{"compound": "cupric hypophosphite", "space_group": "Pbca", "method": "r²SCAN+rVV10 shifted to the HSE06 gap", "refractive index in the long-wavelength limit": 1.69, "high-frequency dielectric constant": 2.86, "optical constant n at 589 nm": 1.71, "long-wavelength birefringence": 0.012, "birefringence value (Δn) at λ = 589 nm": 0.020, "Abbe number": 42}
{"compound": "LaPt2AlSi", "space_group": "P4/nmm", "method": "r2SCAN", "bulk modulus K [GPa]": 141}
{"compound": "TiB", "space_group": "Pnma", "method": "r2SCAN", "B quadrupolar coupling constant CQ (absolute value) [MHz]": 0.170, "highest-frequency B NQR line [MHz]": 0.091}
{"compound": "K₅PPo", "space_group": "P4/mmm", "method": "r²SCAN+rVV10 shifted to the HSE06 gap", "calculated absorption onset energy minus bandgap [eV]": 0.14, "E_onset (direct absorption, α = 10/μm) [eV]": 2.27, "direct absorption coefficient at 589 nm [per μm]": 8.2, "theoretical maximum power conversion efficiency of a 0.5 μm thick solar cell from direct absorption [%]": 22.0}
{"compound": "Ti2NbRh5", "space_group": "Pbam", "method": "r2SCAN", "mean Bader basin volume V_Bader of Ti [Å³]": 9.3, "mean Bader basin volume V_Bader of Nb [Å³]": 12.2, "mean Bader basin volume V_Bader of Rh [Å³]": 17.5}
{"compound": "MnFeSb", "space_group": "Pnma", "method": "r2SCAN", "calculated band gap Eg [eV]": 0.00}
{"compound": "BaRhSb₂", "space_group": "Cmcm", "method": "r²SCAN+rVV10", "lightness in the CIE L*a*b* color space": 72, "colour parameter a*": -1, "CIELAB b*": 4, "metric chroma C*ab": 5}
{"compound": "YAu₄Zn₂", "space_group": "I4/mmm", "method": "r2SCAN", "bulk modulus K [GPa]": 125}
{"compound": "Tl₃Y₃PaS₈", "space_group": "R3̄m", "method": "r²SCAN+rVV10", "occupation n_6s per Tl atom": 1.9, "mean energy of the filled thallium 6s states measured from the valence band edge [eV]": -5.53, "occupation n_6p per Tl atom": 0.9, "occupation n_4d per Y atom": 1.7, "occupation n_6d per Pa atom": 2.4, "occupation n_5f per Pa atom": 1.8}
{"compound": "BaCu5As3", "space_group": "Cmcm", "method": "r2SCAN", "mean Bader basin volume V_Bader of Ba [Å³]": 25.1, "mean Bader basin volume V_Bader of Cu [Å³]": 13.2, "mean Bader basin volume V_Bader of As [Å³]": 21.2}
{"compound": "Pd₂Cu₂P", "space_group": "Ccc2", "method": "r2SCAN", "reflectance at a wavelength of 450 nm [%]": 47, "reflectance at a wavelength of 550 nm [%]": 47, "reflectance at a wavelength of 633 nm [%]": 47, "reflectance at a wavelength of 650 nm [%]": 47}
{"compound": "Cu6TiTaS8", "space_group": "P-4m2", "method": "r2SCAN", "ρλ along the worst axis [×10⁻¹⁶ Ω m²]": 40.1}